[r2SCAN] monoclinic ZrO₂, O self-interstitial adjacent to a Nb-for-Zr substitution, charge state -1 (remark: such values missed their lab check, which had only other elements): initial-state shift in Zr 3d core-electron binding energy (ΔCEBE) from its perfect-crystal value, for a single atom 2.6 Å from the defect center = -0.15 eV, initial-state shift in Zr 3d core-electron binding energy (ΔCEBE) from its perfect-crystal value, for a single atom 2.7 Å from the defect center = 0.17 eV